Computed values

Within hybrid DFT (HSE06), F on Se's site in free-standing monolayer 2H-MoSe2 (remark: such sites, shapes and spins missed their lab check) is found to have a distance from F to the nearest Mo atom, charge state q = -1 of 2.17 Å and an atomic charge of F by Bader partitioning, total charge -1 of -0.77 e.